Q: What does r²SCAN ΔSCF give for Al on Si's site next to B on Si's site in 4H-SiC (P63mc) (4H polytype, charge 0, on the Si site with 4 C at 1.88 to 1.89 Å and the Si site with 4 C at 1.89 to 1.90 Å, atom: Al with 4 C at 1.97 to 2.05 Å, part of the defect) (remark: such values missed their lab check, which had only other elements)?
A: The core-level Al 2p binding-energy shift (relative to Al on Si's site at charge -1) is 0.63 eV, the initial-state part of the Al 2p shift (relative to Al on Si's site at charge -1) is 0.78 eV and the final-state (screening) part of the Al 2p shift (relative to Al on Si's site at charge -1) is -0.15 eV.

Q: What does HSE06 on r²SCAN geometries give for Ge interstitial in a-La2O3 (q = +2 e, averaged over the simulation cells) (remark: not checked against measurements; a learned potential made the glass; a saddle is unconfirmed; a lower path may be missing; the glass settles at the lowest site, which raises the barrier)?
A: The barrier to migrate 10 Å from its lowest site is 6.26 eV.

Q: What does TASK on r²SCAN geometries give for 3C-SiC (space group F-43m) doped with 1.5×10²¹ cm⁻³ Cd occupying 3.12% of the C sites (periodically doped with neutral impurities, r2SCAN cell parameters from before doping, excluding SOC) (remark: not checked against measurements; its carriers are neither clearly free nor bound)?
A: The shift of the valence band edge on doping (aligned at the host's cores) is -0.265 eV, the spectral weight kept by the valence band edge is 82 %, the share of the valence band edge on Cd is 1.2 % and the spin splitting of the valence band edge (minority minus majority) is 0.055 eV.

Q: What does r2SCAN give for a Ti interstitial (Ti_i) in zircon (ZrSiO4) (remark: this charge state isn't settled)?
A: The distance from the Ti atom to its nearest neighbour, O (charge +1) is 2.08 Å and the distance from the Ti atom to its nearest neighbour, O (charge 0) is 2.09 Å.

Task: estimate the PBEsol ΔSCF on r²SCAN+rVV10 geometries result for an N atom (in C8H25N4Zr; bonded to 2 C and Zr; one of 3 alike) of reacted Zr(NMe2)4 (turned into C8H25N4Zr (with H from the slab, on O)) on amorphous Al2O3 surface with OH at an areal density of 7.2 nm⁻² (coverage = 0.45/nm2) (remark: not checked against measurements; one small patch, and a learned potential made the glass; the surface is metastable, as it has a lower form; other products may be lower).
Answer: core-level N 1s binding-energy shift (relative to N bonded to 2 C and Zr in gaseous Zr(NMe2)4) -0.55 eV

Q: What does binary-encounter-Bethe (BEB) theory on G0W0 levels//ωB97X-D3(BJ) give for gaseous Si(nPr)Cl3 (name: trichloro(propyl)silane) (remark: not checked against measurements)?
A: The total electron-impact ionization cross section at 100 eV is 20.6 Å², the total electron-impact ionization cross section at 200 eV is 15.9 Å², the total electron-impact ionization cross section at 500 eV is 9.12 Å² and the total electron-impact ionization cross section at 1000 eV is 5.47 Å².

Task: estimate the ωB97X-D3(BJ) result for the pre-reactive complex of the gas-phase protonolysis reaction AlH(CH3)2 + CH3C(O)OH -> AlH(CH3C(O)O)(CH3) + CH4 (S = 0).
Answer: entropy at 298 K and 1 bar relative to the separated reactants -172.5 J/(mol K) and total Hirshfeld charge on the first reactant's atoms -0.24 e

Q: What does PBEsol give for the band of the bend of CH bonded to two C and three W (mixed with the C-C stretch of CH bonded to two C and two W; bend of CH bonded to two C and W; the 2nd highest in wavenumber of 3 such; one mode per cell) at the reacting site after the step RuCp2 → Ru(C5H5)* + C5H5* on W(110) with no preadsorbed species (cell covering 1.1 square nanometres) (remark: not checked against measurements; the product may have lower forms)?
A: The infrared intensity (per cell, field normal to the surface) is 0.5 km/mol.

Task: estimate the HSE06 result for a H interstitial adjacent to a F interstitial (H_i–F_i) in wurtzite GaN (P63mc) (spin state with total moment 0 μB for defect charge +2 and 1 μB for defect charge +1) (remark: the same atoms are lower as another defect; it has rearranged away from the named sites).
Answer: mass-weighted displacement ΔQ between the charge states (+2/+1) 7.87 amu^½ Å and largest displacement of an atom between the charge states (+2/+1) 1.01 Å

Q: What does PBE0-D3(BJ)/SMD//B3LYP-D4 give for aqueous H2O2/NH3 oxidation of the edge Si(OH)2-Si bond on an H-terminated Si10 cage representing Si(100) (3 additional explicit water molecules, 1 M preassociated etchant, stepwise oxidation) (remark: this method missed its lab check)?
A: The Gibbs energy barrier at 25 °C (largest rise from the reactants or any minimum reached first) is 45.7 kJ/mol and the log10 of the Eyring rate per bond in s⁻¹ (25 °C, 1 mol/L of preassociated etchant) is 4.8.

Q: What does LDA give for Mg/Ge co-doped rocksalt GaN with 25% Mg and 25% Ge on the cation sites (0 GPa, Ga24Mg12Ge12N48 quasirandom supercell, single configuration) (remark: the same calculation in r2SCAN+rVV10 missed its lab check)?
A: The energy relative to the wurtzite phase is 511.4 meV per formula unit.

Q: What does r²SCAN on r²SCAN+rVV10 geometries give for a surface O atom (bonded to Si, and to Al of the adsorbate; 1.3 Å below the adsorbate-free surface's top heavy atom) beside reacted AlMe3 (split into C2H6Al (on O) and C2H6 (with CH3 from the slab, with no bond to the surface)) on α-cristobalite SiO2(101) with a surface OCH3 density of 4.9 nm⁻² (coverage = 0.61/nm2) (remark: other products may be lower)?
A: The Bader charge of O (ground state) is -1.63 e and the Bader charge of O (with the core hole, counting its charge) is -0.90 e.

Task: estimate the r²SCAN molecular dynamics result for the recoil ejection of HfCl from the surface of a-HfO2 dosed with 0.8 HCl per nm², starting from the bare surface (HfCl launched as a whole along the outward normal, its Hf having 5 bonds to surface O and lying 2.21 Å below the outermost atom, 1.19 nm² surface cell, T = 0 K) (remark: not checked against measurements; a learned potential made the glass).
Answer: outward kinetic energy left to the HfClO2 once it has escaped (estimated after a recoil of 27.74 eV) 4.22 eV

Task: estimate the r²SCAN+rVV10 result for the reaction Ga(CH3)2* + H* → GaCH3* + CH4(g) (elimination from an adsorbed fragment; the group's CH3 leaves with the other site's H, and its Ga atom bonds to that site) at the two atoms of one dimer (Si-Ga(CH3)2 and Si-H) on otherwise H-covered Si(001)-2×1 (2.36 nm² cell) (remark: its k-points omit Γ, so the gap may be too wide).
Answer: highest occupied level of the slab (before the step, relative to vacuum) -5.24 eV, lowest unoccupied level of the slab (before the step, relative to vacuum) -3.27 eV and highest occupied level of the slab (after the step, with any gaseous product gone, relative to vacuum) -5.02 eV

Q: What does r²SCAN+rVV10 give for the reaction Si-O + CH3OH → Si-OCH3 + H-O of one molecule with one Si-O bond in P-doped silica glass (PSG, atomic P/Si = 1/8, Si32P4O74 supercell) (one bond chosen as representative, 1.61 Å long, coordination 4 O at the attacked Si and 2 Si at the leaving O, angle at that O 132°) (remark: the glass is a bond-switching model)?
A: The zero-point correction to the energy of the molecule beside the bond before it reacts (relative to the free gas and the empty glass) is 0.05 eV, the zero-point correction to the transition-state energy (relative to the free gas and the empty glass) is 0.00 eV and the zero-point correction to the reaction energy (from the free gas and the empty glass) is 0.06 eV.

Q: What does ωB97M-V/C-PCM//B3LYP-D4 give for rupture of the silicon–oxygen bond of the low-k organosilicate model compound Si(OSiH3)(CH3)2-OSiH3 by the combined action of H3PO4 and H3O⁺ in an aqueous medium (alternative to the most favorable pathway found, direct with no intermediate adduct, 3 additional explicit H₂O, 1 M preformed etchant complex) (remark: this method missed its lab check)?
A: The Gibbs energy barrier at 25 °C (largest rise from the reactants or any minimum reached first) is 94.9 kJ/mol.

Q: What does PBEsol at r²SCAN's lattice give for N at the O position adjacent to Mg at the Al position (N_O–Mg_Al) in rhombohedral AlLaO3 (C1-symmetric defect with net charge +2)?
A: The mean distance from N to 2 O neighbours (for the defect's N) is 1.476 Å.

Q: What does PBE0-D3(BJ)//ωB97X-D3(BJ) give for the gas-phase dipolar dissociation e⁻ + Cr(CO)5(N2) → Cr(CO)4(N2)⁻ + CO⁺ + e⁻ (remark: not checked against measurements)?
A: The thermochemical threshold energy at 0 K is 13.70 eV.

Q: What does RPBE//rev-vdW-DF2 give for the reaction AlI* + H* → Al* + HI* on Al/Cu-terminated θ-CuAl2(101) (remark: this method puts whole depositions too far uphill)?
A: The reaction energy (each species adsorbed separately) is 1.62 eV.

Q: What does r2SCAN give for Be at the Ga position (Be_Ga) in zincblende GaP (charge -1, Td symmetry, local vibrational mode: the 3rd highest of 3, mostly of atoms other than the defect's Be, 3-fold degenerate, in a phonon gap) (remark: its lab check passed, but had no case like this)?
A: The harmonic wavenumber is 286 cm-1 and the harmonic wavenumber (64-site cell, one k-point) is 288 cm-1.

Task: estimate the PBEsol (partly with r²SCAN force constants) + T-matrix and Boltzmann transport result for Ir on Si's site in zinc-blende GeSi (F-43m) (ordered model, charge +1, no free-carrier scattering, 1e20 defects/cm³) (remark: the same calculation in r2SCAN missed its lab check on dopants that give free carriers; from a small supercell, whose images affect the defect strongly; the real, disordered material conducts heat much less well).
Answer: reduction of the lattice thermal conductivity at 300 K 67 % and added thermal resistivity at 300 K 19 m K/kW

Q: What does PBEsol ΔSCF on r²SCAN+rVV10 geometries give for a Cl atom (in Cl3Ta; bonded to Ta; accepting an H bond from O; one of 3 alike) of the adsorbed product of the step O-H* + O-TaCl4* → (O)2TaCl3* + HCl (earlier: TaCl5 binds at O-H and loses Cl as HCl) on amorphous Ta2O5 with 4.7 OH per nm² (coverage 0.79 per nm²) (remark: not checked against measurements; one small patch, and a learned potential made the glass; the surface is metastable, as it has a lower form; the product may have lower forms)?
A: The core-level Cl 2p3/2 binding-energy shift (relative to Cl bonded to Ta in gaseous TaCl5, a mean over 5 such atoms) is -3.36 eV.

Q: What does PBEsol give for tetragonal Hf0.5Zr0.5O2:Al,P (P42/nmc, 6.25% Al and 6.25% P relative to all cations) (0 GPa, Hf14Zr14Al2P2O64 quasirandom supercell, single configuration) (remark: not checked against measurements; the tetragonal cell is distorted, and is tetragonal only on average)?
A: The mean optical permittivity is 5.07.

Task: estimate the LAK on r²SCAN geometries result for an H atom (of a hydroxyl; nearest O at 0.979 and 1.96 Å; its O has Zn at 2.12 Å (which has 4 O), In at 2.17 Å (6 O), In at 2.30 Å (6 O)) at interstitial H (charge -1; as a hydroxyl; nearest metals Zn at 2.5 Å, In at 2.5 Å, Zn at 2.5 Å, In at 2.9 Å and Zn at 3.1 Å) in amorphous InZnO_x (In/Zn = 2/1) (remark: such values missed their lab check, which had only other elements; a learned potential made the glass; it may ionize in a larger cell; metals trap two of the electrons, and in HSE06 such forms are almost never as stable as charge +1).
Answer: quadrupole coupling C_Q of ²H 0.254 MHz and field-gradient asymmetry η 0.05